DFT-PBEsol predicts that Co_Ru at the prismatic ⟨a⟩ edge dislocation in elemental ruthenium in P63/mmc (1/3⟨11-20⟩(1-100) slip system, line direction ξ = [0001], 1 defect per 8.5 Å of line length) has a distance from Co to its nearest atom (at the core) of 2.47 Å, a Löwdin charge of Co (at the core) of 0.37 e, a distance of its best site from the core's centre of 2.2 Å and an excess Voronoi volume of its best site in the clean core of -3.3 %.